glassy Te30Ge27Se25Ag18 | r2SCAN with HSE06's shift (remark: a learned potential made the glass; this method failed a lab check: Tauc gap, between like materials) | theoretical Tauc gap: 0.402 eV
glassy Ta2O5-Al2O3-GeO2 (molar ratio 51.7:20.7:27.6) | r2SCAN with HSE06's shift (remark: a learned potential made the glass) | theoretical Tauc gap: 4.807 eV | refractive index at 633 nm: 1.962